First-principles data

| compound | space group | case | method | remark | result |
|---|---|---|---|---|---|
| monoclinic barium hafnium oxide (BaHf₂O₅) | #12 | point defect La(Ba), Wyck. 4i, x/a = 0.15, y/b = 0, z/c = 0.5 | r²SCAN with HSE06 band edges | further charges may be stable | number of unpaired spins in charge state +1 0.00; number of unpaired spins in charge state 0 1 |
| Ca2Mg(PO4)2·2H2O | P-1 | V on Mg's site | r²SCAN with HSE06 band edges | - | number of unpaired spins in charge state +3 0.00; number of unpaired spins in charge state +2 1; number of unpaired spins in charge state +1 2; number of unpaired spins in charge state 0 3 |
| tetragonal ordered Hf₀.₅Zr₀.₅O₂ | #115 | point defect v(Zr) | r²SCAN with HSE06 band edges | - | number of unpaired spins in charge state -2 0.00; number of unpaired spins in charge state -4 0.00 |
| lithium niobate-type ZnGeO₃ | - | point defect Cr(Zn) | r²SCAN with HSE06 band edges | further charges may be stable | number of unpaired spins in charge state +4 0.00; number of unpaired spins in charge state +3 1; number of unpaired spins in charge state +2 2; number of unpaired spins in charge state +1 3 |